RbCdLaF₆ in P312 was studied in r2SCAN meta-GGA (remark: doubtful), where its directionally averaged hole effective mass (harmonic mean) equals 6.550 m_0.
ordered AlSb₀.₅As₀.₅ in P4̄m2 (m/n superlattice, m = 1, n = 1) was studied in r2SCAN meta-GGA, where its phonon thermal conductivity perpendicular to the c-axis at room temperature equals 58.03 W/(m K) and its c-axis component of the lattice thermal conductivity tensor at room temperature equals 49.09 W/(m K).
Within GGA-PBEsol, Ba₂RuN₂ in I4/mmm (remark: without LO-TO splitting) is found to have a top zone-centre optical mode of 836 1/cm.
Ti₃Ag in Pm3̄n (-2% biaxial strain parallel to (001)) was studied in r²SCAN+SOC, where its near-Fermi-level density of states (DOS, window half-width ≈ 0.2 eV) equals 1.089 states/eV per atom, its strain energy E_s equals 10.94 meV atom⁻¹ and its mean in-plane stress (negative in compression) equals -5.449 GPa.